- Na<sub>2</sub>Y<sub>2</sub>NpSe<sub>6</sub> [C2/m, No. 12]: r2SCAN+rVV10 mean Na Bader volume 9.6 Å³, mean Y Bader volume 15.1 Å³, mean Np Bader volume 20.1 Å³, mean Se Bader volume 38.3 Å³
- Y<sub>4</sub>Sb<sub>3</sub>Se [Cmmm, No. 65]: r2SCAN+rVV10 mean Y Bader volume 16.7 Å³, mean Sb Bader volume 41.2 Å³, mean Se Bader volume 34.8 Å³
- ZrFe [Pm-3m]: r2SCAN mean Zr Bader volume 14.4 Å³, mean Fe Bader volume 17.9 Å³
- Pu<sub>2</sub>RuPt<sub>3</sub>Si<sub>4</sub> [P-4m2, No. 115]: r2SCAN mean Pu Bader volume 19.5 Å³, mean Ru Bader volume 18.5 Å³, mean Pt Bader volume 22.9 Å³, mean Si Bader volume 11.4 Å³